First-principles data

W₂Mo₂SSe₇ in Cm, No. 8, +1.5% biaxial strain in the (100) plane
functional: DFT-PBEsol
reciprocal of the direction-averaged inverse hole effective mass: 0.770 m₀

tungstia (WO₃) in Pm3̄m, No. 221, +1% biaxial strain in the (001) plane, other dimensions held
functional: DFT-PBEsol
remark: doubtful
reciprocal of the direction-averaged inverse hole effective mass: 1.713 m₀

orthorhombic plumbous chloride, +3.6% biaxial strain in the (010) plane
functional: DFT-PBEsol
remark: doubtful
reciprocal of the direction-averaged inverse hole effective mass: 2.105 m₀

Na3Cr3GeO8 in P2/m, +2% uniaxial strain along [010]
functional: DFT-PBEsol
reciprocal of the direction-averaged inverse hole effective mass: 2.970 m₀
maximum atom-resolved spin moment: 2.731 Bohr magnetons
total energy per atom referenced to zero strain: 3.453 meV atom⁻¹
uniaxial stress (+ tensile, − compressive): 5.416 GPa